We ran r2SCAN on HSE06 geometries on Ga on Al's site next to Zn on Al's site in wurtzite AlN (space group P63mc) (charge 0, spin 1/2, about Cs symmetry, nucleus: N with 2 Al at 1.85 Å, 1 Ga at 1.95 Å and 1 Zn at 1.96 Å, 3.23 Å from the atom with the most spin) (remark: in a test radical the isotropic part was over 25% off the all-electron value) and found that its ¹⁴N isotropic hyperfine coupling constant is 5.49 MHz and its dipolar hyperfine coupling T of ¹⁴N (A∥ = A_iso + 2T) is 4.42 MHz.